Simulation summary

PET-OMAD-S (machine-learned potential) run on Ba2Sr2Cu (space group P4/mmm) finished: C44 = 10.91 GPa, ν_VRH = 0.203